1. Ni5SiS2 (I4/mmm): rev-vdW-DF2 density of states within about 0.4 eV of the Fermi level 0.587 states/eV per atom
2. UPdSb2 (P4/nmm), neutral U-on-Pd antisite, 32-atom cell: rVV10 (remark: doubtful: the cells may be in different spin or electronic states, so their differences needn't come from the stated change) density of states within about 0.4 eV of the Fermi level 1.409 states/eV per atom
3. Ti3Cr2Si3 (P63/mcm), neutral interstitial H atom (H(i)), calculated in a cell of 32 atoms: WC (remark: doubtful: the average over energy may be far from the value at the Fermi level itself, and can even change the other way) density of states within about 0.4 eV of the Fermi level 0.817 states/eV per atom
4. Mg4Pd2Sn5 (P2/m): revTPSS density of states within about 0.4 eV of the Fermi level 0.389 states/eV per atom
5. Zr3MoRu2Si3 (Cm), neutral Zr-site vacancy (V(Zr)) (site 1 of 2), calculated in a cell of 27 atoms: r2SCAN+D3(BJ) density of states within about 0.4 eV of the Fermi level 0.510 states/eV per atom
6. Hf3GaN2 (P63/mmc): DFT (PBEsol) density of states within about 0.4 eV of the Fermi level 0.381 states/eV per atom, shear modulus (Hill average) 126.8 GPa, Young's modulus (Hill average) 313.4 GPa, elastic constant C11 369.5 GPa, elastic constant C12 105.5 GPa, elastic constant C13 129.1 GPa
7. Ba2IrZnN (P4/mmm): AM05 density of states within about 0.4 eV of the Fermi level 0.526 states/eV per atom
8. PdTa2Te6 (C2/m): rVV10 density of states within about 0.4 eV of the Fermi level 0.325 states/eV per atom
9. PbFCl-type europium oxychloride (P4/nmm): DFT (PBEsol) density of states within about 0.4 eV of the Fermi level 1.782 states/eV per atom, spin polarisation near the Fermi level 99.99 %, largest spin moment on one atom 6.093 μB
10. YFeIn5 (P4/mmm), neutral B interstitial, 28-atom cell: r2SCAN meta-GGA density of states within about 0.4 eV of the Fermi level 0.376 states/eV per atom, spin polarisation near the Fermi level 3.02 %, net spin moment of the cell 0.102 μB, largest spin moment on one atom 2.589 μB
11. Zr2V3Al (R-3m), neutral V vacancy, 24-atom cell: DFT (PBEsol) density of states within about 0.4 eV of the Fermi level 1.353 states/eV per atom
12. Sn3Si11C2 (P3m1), Si-site P (P(Si)) (site 10 of 11), doped with 2.27% phosphorus: vdW-DF3-opt1 (remark: doubtful: the cells may differ in a second way, such as a distortion that only some of them made, so their differences needn't come from the stated change) density of states within about 0.4 eV of the Fermi level 0.157 states/eV per atom
13. Ba3Nb2TiO9 (P-3m1), neutral Ba-site vacancy (V(Ba)) (site 1 of 2), calculated in a cell of 30 atoms: r2SCAN meta-GGA density of states within about 0.4 eV of the Fermi level 0.184 states/eV per atom
14. Mn2FeNi (P4/mmm), Fe-site Cu (Cu(Fe)), 1-in-8 replacement: DFT (PBEsol) density of states within about 0.4 eV of the Fermi level 1.112 states/eV per atom, spin polarisation near the Fermi level 24.41 %, net spin moment of the cell 58.77 μB, largest spin moment on one atom 2.860 μB
15. Ca3Mg4La (P4/mmm), neutral La on the Ca site (La(Ca)) (site 1 of 2), calculated in a cell of 32 atoms: DFT-LDA density of states within about 0.4 eV of the Fermi level 0.874 states/eV per atom
16. Ta3MoN2 (P3m1): AM05 density of states within about 0.4 eV of the Fermi level 0.512 states/eV per atom
17. Ta2Mo9 (P-1), Ta-site Nb (Nb(Ta)), 1-in-6 replacement: r2SCAN meta-GGA density of states within about 0.4 eV of the Fermi level 0.477 states/eV per atom
18. Co2Zn2SnGe (Amm2): r2SCAN meta-GGA density of states within about 0.4 eV of the Fermi level 0.575 states/eV per atom
19. Pt12AgZn3 (P4/mmm), neutral Ag on the Pt site (Ag(Pt)) (site 3 of 5), calculated in a cell of 32 atoms: DFT (PBEsol) density of states within about 0.4 eV of the Fermi level 0.754 states/eV per atom
20. Ca2Rh3Ni (R-3m), neutral interstitial C atom (C(i)), calculated in a cell of 24 atoms: DFT (PBEsol) density of states within about 0.4 eV of the Fermi level 0.713 states/eV per atom
21. Ti3O4 (I4/mmm): r2SCAN meta-GGA density of states within about 0.4 eV of the Fermi level 0.360 states/eV per atom
22. Y2Ir3AuSi4 (C222), neutral Si on the Au site (Si(Au)), calculated in a cell of 40 atoms: TASK density of states within about 0.4 eV of the Fermi level 0.428 states/eV per atom
23. Zr3Fe3NiGe2 (P31m), Ge-site Al (Al(Ge)), 1-in-6 replacement: MGGAC density of states within about 0.4 eV of the Fermi level 0.672 states/eV per atom, spin polarisation near the Fermi level -28.14 %, net spin moment of the cell 22.95 μB, largest spin moment on one atom 2.949 μB
24. LaPdP (P63/mmc), Ba substituting for La, 1 in 8: WC (remark: doubtful) density of states within about 0.4 eV of the Fermi level 0.240 states/eV per atom
25. Ni6HfGe4 (P-6m2), neutral Ni-site vacancy (V(Ni)) (11-fold site), calculated in a cell of 33 atoms: DFT (PBEsol) density of states within about 0.4 eV of the Fermi level 0.520 states/eV per atom
26. Sr2MgCu3As4 (P-4m2), neutral As-site vacancy (V(As)) (site 1 of 3), calculated in a cell of 40 atoms: r2SCAN+SOC density of states within about 0.4 eV of the Fermi level 0.155 states/eV per atom
27. Pt5In2Ga (Pbam): LDA (VWN) density of states within about 0.4 eV of the Fermi level 0.322 states/eV per atom
28. Ta3S4 (P63/m): DFT (PBEsol) density of states within about 0.4 eV of the Fermi level 0.370 states/eV per atom
29. Sc8P3Te3S (R-3m): HISS density of states within about 0.4 eV of the Fermi level 0.368 states/eV per atom
30. Ir3Al4 (R-3m): TPSS density of states within about 0.4 eV of the Fermi level 0.394 states/eV per atom
31. ScRhPt2 (P4/mmm), Sc-site Mg (Mg(Sc)), 1-in-8 replacement: SOGGA11 density of states within about 0.4 eV of the Fermi level 0.836 states/eV per atom
32. TiGaAl (I41/amd): DFT-LDA density of states within about 0.4 eV of the Fermi level 0.438 states/eV per atom, shear modulus (Hill average) 84.56 GPa, Young's modulus (Hill average) 206.3 GPa, elastic constant C11 215.4 GPa, elastic constant C12 77.26 GPa, elastic constant C13 73.81 GPa